compound  functional  remark  result  experimental value
P-1 In4Sn3O12(001) on P4/nmm NaMgAs(001)  r2SCAN+rVV10 with HSE06 band edges  -  valence band lineup (film measured from the substrate) -3.10 eV; conduction band lineup (film measured from the substrate) -2.08 eV  -
tetragonal copper aluminum diselenide (101) on a hexagonal BaAgSb(10-10) substrate  r2SCAN+rVV10 with HSE06 band edges  -  valence band lineup (film measured from the substrate) -1.88 eV; conduction band lineup (film measured from the substrate) 0.08 eV  -
Fm-3m PbSe(100) on F-43m ZnTe(100), fit 2  HSE06  this method missed its lab check  valence band lineup (film measured from the substrate) -0.14 eV; conduction band lineup (film measured from the substrate) -1.88 eV  -
sodalite-type tetracalcium trialuminate (100) on an orthorhombic Ba2PdF6(100) substrate  r2SCAN+rVV10 with HSE06 band edges  -  valence band lineup (film measured from the substrate) 0.17 eV; conduction band lineup (film measured from the substrate) 1.74 eV  -
F-43m GaAs(110) on P-4m2 InGaP2(100) [zincblende (110)], fit 3  HSE06  this method missed its lab check  valence band lineup (film measured from the substrate) 0.34 eV; conduction band lineup (film measured from the substrate) -0.11 eV  the interface of Ga0.5In0.5P with GaAs: conduction band offset = 221 meV (Ga0.5In0.5P's edge is the higher, film, lattice-matched, from well depth fitted to low-temperature absorption spectrum, infrared intersubband absorption); the interface of In0.5Ga0.5P with GaAs: valence band offset = 0.24 eV (in size, capacitance profiling)
orthorhombic Sr2PdO3(001) on a cubic calcium fluoride (110) substrate  r2SCAN+rVV10 with HSE06 band edges  -  valence band lineup (film measured from the substrate) 4.40 eV; conduction band lineup (film measured from the substrate) -3.07 eV  -
hexagonal molybdenum disulfide (0001) on a cubic magnesium aluminate (111) substrate  r2SCAN+rVV10 with HSE06 band edges  -  valence band lineup (film measured from the substrate) 0.42 eV; conduction band lineup (film measured from the substrate) -5.41 eV  -
rhombohedral molybdenum disulfide (0001) on a hexagonal zinc oxide (0001)A substrate  r2SCAN+rVV10 with HSE06 band edges  -  valence band lineup (film measured from the substrate) 0.12 eV; conduction band lineup (film measured from the substrate) -0.99 eV  -
rhombohedral RbLuS2(10-14) on a monoclinic arsenic triselenide (010) substrate  r2SCAN+rVV10 with HSE06 band edges  -  valence band lineup (film measured from the substrate) 0.06 eV; conduction band lineup (film measured from the substrate) 1.33 eV  -
cubic cadmium sulfide (100) on a tetragonal cadmium tin phosphide (100) substrate, fit 2  HSE06  not checked against measurements  valence band lineup (film measured from the substrate) -0.69 eV; conduction band lineup (film measured from the substrate) 0.21 eV  -
tetragonal zinc tin phosphide (110) on a tetragonal InGaP2(100) [zincblende (110)] substrate  r2SCAN+rVV10 with dielectric-dependent hybrid r2SCAN band edges  not checked against measurements  valence band lineup (film measured from the substrate) 0.07 eV; conduction band lineup (film measured from the substrate) -0.05 eV  -
β-Zr2N2S(0001) on a cubic gallium nitride (110) substrate  r2SCAN+rVV10 with HSE06 band edges  -  valence band lineup (film measured from the substrate) 0.79 eV; conduction band lineup (film measured from the substrate) -0.78 eV  -
Fm-3m LiI(100) on F-43m ScAuSn(100)  r2SCAN+rVV10 with HSE06 band edges  -  valence band lineup (film measured from the substrate) -2.97 eV; conduction band lineup (film measured from the substrate) 1.84 eV  -
tetragonal InGaP2(100) [zincblende (110)] on a tetragonal copper gallium diselenide (110) substrate  r2SCAN+rVV10 with dielectric-dependent hybrid r2SCAN band edges  not checked against measurements  valence band lineup (film measured from the substrate) -0.18 eV; conduction band lineup (film measured from the substrate) 0.40 eV  -
F-43m CdSe(110) on I-42d CuInTe2(110)  r2SCAN+rVV10 with HSE06 band edges  -  valence band lineup (film measured from the substrate) -1.01 eV  -
cubic aluminum arsenide (110) on a cubic indium antimonide (110) substrate  r2SCAN+rVV10 with HSE06 band edges  -  valence band lineup (film measured from the substrate) -0.95 eV; conduction band lineup (film measured from the substrate) 0.94 eV  -
hexagonal barium nickelate (11-20) on a cubic lead telluride (110) substrate  r2SCAN+rVV10 with HSE06 band edges  -  valence band lineup (film measured from the substrate) -2.85 eV  -
F-43m BeS(110) on F-43m BAs(110)  r2SCAN+rVV10 with dielectric-dependent hybrid r2SCAN band edges  -  valence band lineup (film measured from the substrate) -2.90 eV  -
trigonal lanthanum oxide (0001) on an apatite Ca5P3O12F(11-20) substrate  r2SCAN+rVV10 with HSE06 band edges  -  valence band lineup (film measured from the substrate) 1.71 eV; conduction band lineup (film measured from the substrate) -0.56 eV  -
enargite-type copper selenophosphate (010) on a trigonal hafnium diselenide (0001) substrate  r2SCAN+rVV10 with HSE06 band edges  -  valence band lineup (film measured from the substrate) 0.37 eV; conduction band lineup (film measured from the substrate) 0.44 eV  -
cubic boron phosphide (110) on a cubic beryllium selenide (110) substrate  r2SCAN+rVV10 with HSE06 band edges  -  valence band lineup (film measured from the substrate) 0.94 eV; conduction band lineup (film measured from the substrate) -0.44 eV  -
α-CdP2(110) on a tetragonal copper gallium sulfide (101) substrate  r2SCAN+rVV10 with HSE06 band edges  -  valence band lineup (film measured from the substrate) 0.12 eV; conduction band lineup (film measured from the substrate) 0.05 eV  -
Cmcm AgCuS(001) on R-3m RbNdSe2(0001)  r2SCAN+rVV10 with HSE06 band edges  4f levels left out  valence band lineup (film measured from the substrate) -0.54 eV; conduction band lineup (film measured from the substrate) -1.92 eV  -
F-43m CuI(100) on F-43m GaSb(100), fit 2  r2SCAN+rVV10  not checked against measurements  valence band lineup (film measured from the substrate) 0.23 eV; conduction band lineup (film measured from the substrate) 1.47 eV  -